Task: estimate the r2SCAN result for a Zn atom (bonded to 4 O; 3.77 Å from the defect) at an O vacancy (charge +2; the missing O was bonded to 3 In; nearest metals In at 2.3 Å, In at 2.4 Å, In at 3.0 Å, Ga at 3.5 Å and In at 3.6 Å) in amorphous InGaZnO4 with a low mass density of 5.53 g cm⁻³ (remark: not checked against measurements; a learned potential made the glass; includes a lasting rearrangement of the glass; without the cell's charged background, about 0.2 eV higher per unit of positive charge; with the core hole its sign may differ).
Answer: initial-state Zn 1s core-level binding energy shift relative to the Zn average in the defect-free film 0.00 eV and defect-induced initial-state shift in the Zn 1s binding energy of the same atom -0.18 eV